formula & symmetry & theory & ΔE$_f$ [eV atom⁻¹] \\
\hline
Ga$_3$AlP$_2$As$_2$ & Amm2, no. 38 & revPBE & -0.4 \\